tetragonal MnMg4Se5 (space group I-4) by r2SCAN+rVV10 → elastic constant (C11) 69.5 GPa, elastic constant (C12) 40.2 GPa, elastic constant (C13) 45.6 GPa, elastic constant (C33) 64.0 GPa, elastic constant (C44) 24.4 GPa, elastic constant (C66) 18.9 GPa
YCrS3 (space group Pnma) by DFT (r2SCAN) → elastic constant (C11) 180 GPa, elastic constant (C12) 61.0 GPa, elastic constant (C13) 73.6 GPa, elastic constant (C22) 157 GPa, elastic constant (C23) 47.7 GPa, elastic constant (C33) 130 GPa
monoclinic V4MnMgO12 (space group C2) by r2SCAN+U → elastic constant (C44) 25.4 GPa, elastic constant (C55) 31.2 GPa, elastic constant (C66) 42.9 GPa, elastic constant (C15) -1.3 GPa, elastic constant (C25) -5.9 GPa, elastic constant (C35) -1.1 GPa
orthorhombic Hf3BN2 (space group Immm) by DFT (r2SCAN) → elastic constant (C44) 169 GPa, elastic constant (C55) 190 GPa, elastic constant (C66) 179 GPa
TlSbF6 (space group R-3m) by DFT (r2SCAN) → elastic constant (C11) 39.5 GPa, elastic constant (C12) 18.7 GPa, elastic constant (C13) 10.0 GPa, elastic constant (C33) 36.2 GPa, elastic constant (C44) 3.8 GPa, elastic constant (C14) -0.3 GPa
orthorhombic CoKCs2F6 (space group Immm) by r2SCAN+U → elastic constant (C44) 16.2 GPa, elastic constant (C55) 15.7 GPa, elastic constant (C66) 11.6 GPa
monoclinic Mg3Si2As4 (space group C2/c) by DFT (r2SCAN) → elastic constant (C44) 41.7 GPa, elastic constant (C55) 43.7 GPa, elastic constant (C66) 17.4 GPa, elastic constant (C15) 6.8 GPa, elastic constant (C25) -3.8 GPa, elastic constant (C35) -2.6 GPa
orthorhombic IrNb3N (space group Cmcm) by DFT (r2SCAN) (remark: elastically unstable) → elastic constant (C44) -7.2 GPa, elastic constant (C55) 86.1 GPa, elastic constant (C66) 122 GPa